DFT results

tetragonal CaAg<sub>5</sub>Si [No. 123] by optB88-vdW (remark: doubtful: it includes the strain energy of another functional's geometry) -> ΔH<sub>f</sub> 0.02 eV per atom
In4GeSb2S [I-42m] by MS1 -> ΔH<sub>f</sub> -0.14 eV per atom
cubic TiIr<sub>2</sub>Ga [No. 225] by RPA@PBEsol (remark: doubtful: it includes the strain energy of another functional's geometry) -> ΔH<sub>f</sub> -0.71 eV per atom
In2Ga3P3Te3 [Pmm2] by MS0 -> ΔH<sub>f</sub> -0.30 eV per atom
monoclinic KNa<sub>5</sub>H<sub>4</sub>F<sub>2</sub> [No. 8] by WC (remark: doubtful: it includes the strain energy of another functional's geometry) -> ΔH<sub>f</sub> -1.02 eV per atom
tetragonal In<sub>2</sub>Au<sub>4</sub>AsBi [No. 139] by GGA-PBEsol -> ΔH<sub>f</sub> -0.01 eV per atom
rhombohedral Ti<sub>4</sub>ZrV<sub>3</sub>C<sub>4</sub> [No. 160] by HSE -> ΔH<sub>f</sub> -0.64 eV per atom
cubic ZrNb [No. 227] by HSE -> ΔH<sub>f</sub> 0.17 eV per atom